First-principles data

With HSE, we obtain for SrCaSb2O2Se3 in Cm, monoclinic a lowest photon energy hν with α ≥ 10 μm⁻¹ of 1.775 eV, a reflectivity at 589 nm of 41.27 %, a refractive index n (λ = 589 nm) of 4.263, a k (589 nm) of 1.156, a refractive index n (λ = 193 nm) of 1.790 and a k (193 nm) of 1.459.
Calculations on Yb2O2Se in P-3m1, trigonal with r²SCAN yield a lowest photon energy hν with α ≥ 10 μm⁻¹ of 4.459 eV, a reflectivity at 589 nm of 16.46 %, a refractive index n (λ = 589 nm) of 2.365, a k (589 nm) of 0.000, a refractive index n (λ = 193 nm) of 3.073 and a k (193 nm) of 1.185.
Calculations on ordered Zn0.25Cd0.75Se in Amm2, orthorhombic with r²SCAN yield a lowest photon energy hν with α ≥ 10 μm⁻¹ of 2.949 eV, a refractive index n (λ = 193 nm) of 2.164 and a k (193 nm) of 1.596.
Calculations on ZrTeSe4 in P2/m with rev-vdW-DF2 yield a lowest photon energy hν with α ≥ 10 μm⁻¹ of 1.218 eV, a reflectivity at 589 nm of 50.04 %, a refractive index n (λ = 589 nm) of 3.950, a k (589 nm) of 2.670, a refractive index n (λ = 193 nm) of 1.278 and a k (193 nm) of 1.704.
With DD-RSH-CAM, we obtain for Be8Se5O3 in Cm, monoclinic a lowest photon energy hν with α ≥ 10 μm⁻¹ of 5.172 eV, a reflectivity at 589 nm of 15.68 %, a refractive index n (λ = 589 nm) of 2.311, a k (589 nm) of 0.000, a refractive index n (λ = 193 nm) of 3.302 and a k (193 nm) of 0.722.
Calculations on ordered Li2Si0.5Ge0.5S3 in Cm, monoclinic with GGA-PBEsol yield a lowest photon energy hν with α ≥ 10 μm⁻¹ of 3.604 eV, a reflectivity at 589 nm of 18.37 %, a refractive index n (λ = 589 nm) of 2.498, a k (589 nm) of 0.057, a refractive index n (λ = 193 nm) of 2.379 and a k (193 nm) of 1.544.
With r2SCAN+D3(BJ), we obtain for HfS2Cl2 in C2/m, monoclinic a lowest photon energy hν with α ≥ 10 μm⁻¹ of 3.759 eV, a reflectivity at 589 nm of 17.46 %, a refractive index n (λ = 589 nm) of 2.435, a k (589 nm) of 0.014, a refractive index n (λ = 193 nm) of 1.959 and a k (193 nm) of 1.367.
With GGA-PBEsol, we obtain for Zn2SiO4-II a lowest photon energy hν with α ≥ 10 μm⁻¹ of 4.365 eV, a reflectivity at 589 nm of 9.975 %, a refractive index n (λ = 589 nm) of 1.923, a k (589 nm) of 0.000, a refractive index n (λ = 193 nm) of 2.090 and a k (193 nm) of 0.381. In experiments on Zn2SiO4 (willemite, R-3), the refractive index is 1.691 (at 589 nm).
With GGA-PBEsol, we obtain for ordered Cd0.2Mg0.6Zn0.2O in P1, triclinic a lowest photon energy hν with α ≥ 10 μm⁻¹ of 3.033 eV, a reflectivity at 589 nm of 13.69 %, a refractive index n (λ = 589 nm) of 2.141, a k (589 nm) of 0.238, a refractive index n (λ = 193 nm) of 2.049 and a k (193 nm) of 0.572.
With TM, we obtain for Au2SiO3 in Cc, monoclinic a lowest photon energy hν with α ≥ 10 μm⁻¹ of 2.791 eV, a reflectivity at 589 nm of 20.59 %, a refractive index n (λ = 589 nm) of 2.653, a k (589 nm) of 0.140, a refractive index n (λ = 193 nm) of 1.868 and a k (193 nm) of 1.075.
Calculations on MgV3O4F4 in Pm with GGA-PBEsol yield a lowest photon energy hν with α ≥ 10 μm⁻¹ of 0.425 eV, a reflectivity at 589 nm of 8.931 %, a refractive index n (λ = 589 nm) of 1.579, a k (589 nm) of 0.533, a refractive index n (λ = 193 nm) of 2.018 and a k (193 nm) of 0.912.
Calculations on ordered LiGaSe0.5S1.5 in C2, monoclinic with HSE yield a lowest photon energy hν with α ≥ 10 μm⁻¹ of 4.583 eV, a reflectivity at 589 nm of 14.63 %, a refractive index n (λ = 589 nm) of 2.239, a k (589 nm) of 0.000, a refractive index n (λ = 193 nm) of 2.870 and a k (193 nm) of 1.199.